First-principles data

We ran r2SCAN on colquiriite-type LiCaFeF6 and found that its atomic volume is 12.3 Å3/atom.
We ran r2SCAN on KGd(SeO4)2 (space group P-3m1) and found that its atomic volume is 17.7 Å3/atom.
We ran PBE on CrIrP (space group P-62m, No. 189) and found that its atomic volume is 13.6 Å3/atom.
We ran r²SCANh on LiCuZnS2 (space group P3m1, No. 156) and found that its atomic volume is 16.6 Å3/atom.